r2SCAN-L run on monoclinic As2 S3 Sb4 Te1 in Cm (remark: doubtful: it includes the strain energy of another functional's geometry) finished: formation energy = -0.17 eV per atom
GGA-PBEsol run on monoclinic TaMoN (tantalum molybdenum nitride) in Cm, (0 1 0) facet, 5.9-Å-thick slab finished: E_surf = 2.96 J/m2
GGA-PBEsol run on trigonal intermetallic Sc2ZrCo3 in P-3m1 (remark: doubtful) finished: DOS near E_F (about ±0.4 eV) = 0.605 states/eV per atom
TASK run on orthorhombic Hf2TiN (hafnium titanium nitride) in Immm, (1 0 0) facet, 11.3-Å-thick slab finished: DOS near E_F (about ±0.2 eV) = 0.705 states/eV per atom
HISS run on Au7AgIn6Sn2 in Pmm2, neutral In interstitial, 32-atom cell finished: DOS near E_F (about ±0.4 eV) = 0.260 states/eV per atom
MACE-MPA-0 (machine-learned potential) run on tetragonal Mg2LaSi2 (magnesium lanthanum silicide) in P4/mmm, Zn-on-Si substitution, site fraction 1/16 finished: ΔE_sub = 0.61 eV
HSE06 hybrid DFT run on scrutinyite (lead dioxide) finished: calculated largest E_g near the Fermi energy = 0.213 eV, calculated electronic gap between occupied and empty levels = 0.213 eV [expt.: PbO2 (β, P42/mnm): optical gap = 1.7 eV]
MS1 run on tetragonal Ge1 Si1 Ti2 V2 in P4mm, Zr-on-vanadium substitution, site fraction 1/8 finished: DOS near E_F (about ±0.4 eV) = 0.607 states/eV per atom
HSE06 hybrid DFT run on hexagonal intermetallic Ba3Sr2Al5Sn in P-6m2, neutral Sn antisite on the Al site (4-fold site), 33-atom supercell, referenced to the pure elements (remark: doubtful: it includes the strain energy of another functional's geometry) finished: defect formation energy = -0.43 eV
r2SCAN meta-GGA run on Mg4Pd5Bi4 in R3m, neutral Mg vacancy (11-fold site), 52-atom cell finished: DOS near E_F (about ±0.4 eV) = 0.365 states/eV per atom
r2SCAN+D3(BJ) run on Magnéli phase Ti6O11, Bi-on-Ti substitution (site 5 of 6), site fraction 1/12 (remark: doubtful: it includes the strain energy of another functional's geometry) finished: ΔE_sub = 5.93 eV
HSE06 hybrid DFT run on cubic intermetallic ScZrRuIr in F-43m finished: calculated electronic band gap = 0.00 eV